First-principles data

- spinel zinc indate, neutral Zn-on-In antisite, 28 atoms per supercell: DFT-PBE average outward displacement of the defect's nearest neighbors -0.052 Å, maximum displacement of a host atom from its unrelaxed position 0.081 Å
- TaVO5 [P21/m, monoclinic], (010) slab, thickness t = 9.3 Å: PBEsol+U E_vac − E_VBM 6.1 eV
- CaCo2As2 [I4/mmm, tetragonal], (101) slab, thickness t = 3.7 Å: DFT-PBE surface energy γ 0.9 J/m2
- A15 Nb3Pt, Ta at the Nb position, site fraction 1/24: DFT-PBEsol (remark: doubtful) average DOS within approximately ±0.4 eV of the Fermi level 1.033 states/eV per atom
- Y2TaNbO8 [P2]: DFT-PBEsol a-axis lattice constant 5.098 Å, b-axis length 5.404 Å, lattice constant c 5.282 Å
- Mg2Zn2S3Se [P3m1, trigonal], (11-20) slab, thickness t = 9.9 Å: DFT-r2SCAN E_vac − E_CBM 3.1 eV
- Ga2TeSe, 2D sheet: DFT-PBE mixing energy relative to isostructural GaTe and GaSe sheets 11.10 meV/atom
- FeCoB2 [I-4m2, tetragonal], (100) slab, thickness t = 7.3 Å: DFT-PBEsol electron work function 5.1 eV
- Ag3Cl2Br [Immm, orthorhombic]: DFT-PBE calculated minimum direct band gap 1.255 eV
- ZnSnAsP [Cc, monoclinic]: DFT-r2SCAN a-axis lattice constant 8.141 Å, b-axis length 8.143 Å, lattice constant c 7.059 Å
- PdBiSb [P-1, triclinic], (001) slab, thickness t = 19.0 Å: AM05 electron work function 3.8 eV
- ScInN2 [R-3m, rhombohedral], neutral In vacancy defect, 28 atoms per supercell: DFT-PBEsol (remark: doubtful) net spin magnetisation per cell 0.294 Bohr magnetons, maximum local spin moment 0.039 Bohr magnetons
- cesium hexafluorosilicate [Fm-3m, cubic], (110) slab, thickness t = 9.4 Å: DFT-PBEsol E_vac − E_CBM 1.3 eV
- Sr3Ca5 [I4/mmm]: BLYP (remark: doubtful: it includes the strain energy of another functional's geometry) mixing enthalpy (reference states: Sr and Ca, both in space group Fm-3m) 18.19 meV/atom
- anti-NiAs-type niobium nitride, (10-10) slab, thickness t = 5.1 Å: DFT-PBEsol average DOS within approximately ±0.2 eV of the Fermi level 0.796 states/eV per atom
- Pb5S3Se2 [Imm2, orthorhombic]: DFT-PBE volume per atom 28 Å^3/atom
- InGaPSb [P3m1, trigonal], (11-20) slab, thickness t = 8.5 Å: DFT-PBE calculated E_g 0.9 eV
- HfSnCl8 [P2, monoclinic]: PBE+D3(BJ) mean separation ⟨d⟩ between hafnium and its 6 closest neighbors 2.481 Å, mean separation ⟨d⟩ between tin and its 6 closest neighbors 2.496 Å
- BiSbSeTe2 [Cm]: rev-vdW-DF2 calculated occupied-unoccupied gap 0.093 eV
- Zn2TeSe [P-4m2, tetragonal], As at the Se position, site fraction 1/8: DFT-PBEsol (remark: doubtful) substitution energy E_sub 1.6 eV
- Li2AgF6 [P42/mnm, tetragonal], (100) slab, thickness t = 9.5 Å: DFT-PBEsol E_vac − E_VBM 8.8 eV
- Sr2HfZrO6 [R3m]: DFT-PBE (remark: doubtful) calculated E_g 3.6 eV
- manganese thiochromite [I41/amd, tetragonal], Al at the Mn position, site fraction 1/4: DFT-PBE a-axis lattice constant 7.094 Å, lattice constant c 10.02 Å, mean dopant-site bond length (CN = 4) 2.304 Å, relative change in mean atomic volume -0.434 %
- ScIn3N4 [Pm-3m, cubic], Hg at the Sc position, site fraction 1/4: DFT-PBEsol a-axis lattice constant 4.625 Å, mean dopant-site bond length (CN = 6) 2.422 Å, relative change in mean atomic volume 1.369 %
- CsRbPtCl6 [F-43m, cubic]: DFT-PBE density 3.694 g/cm³, average nearest-neighbour interatomic distance 2.646 Å, a-axis lattice constant 10.40 Å, mean separation ⟨d⟩ between rubidium and its 12 closest neighbors 3.687 Å, mean separation ⟨d⟩ between cesium and its 12 closest neighbors 3.687 Å
- magnesium antimonide [C2/m, monoclinic], neutral Mg vacancy defect (6-fold site), (10-10) biaxial strain ε = -2%, 30-atom cell, Mg-rich limit: r2SCAN+D3(BJ) (remark: doubtful: it includes the strain energy of another functional's geometry) energy of formation 2.1 eV
- Sc5N4P [I4/m, tetragonal], (001) slab, thickness t = 9.5 Å: DFT (LDA) electron work function 4.4 eV
- Mg2Si2AsP3 [C2, monoclinic]: DFT-PBEsol m_e* 0.34 m_e
- Mg2PdAg [Cmmm, orthorhombic], Au at the Ag position, +1.2% (110) epitaxial strain, dopant fraction 1/8: DFT-PBE substitution energy E_sub -0.8 eV
- TiNbAl6 [C2/m, monoclinic], neutral Al vacancy defect (next to 8 Al, 2 Nb and 2 Ti), 24-atom simulation cell, with respect to the elemental phases: DFT-PBE (remark: doubtful: it includes the strain energy of another functional's geometry) energy of formation 2.4 eV
- germanium diselenide [Ibam, orthorhombic]: PBE+D3(BJ) volume per atom 28 Å^3/atom
- scandium tantalate [Pc, monoclinic]: DFT-PBEsol calculated largest spacing between adjacent energy levels near the Fermi level 2.943 eV, calculated occupied-unoccupied gap 2.943 eV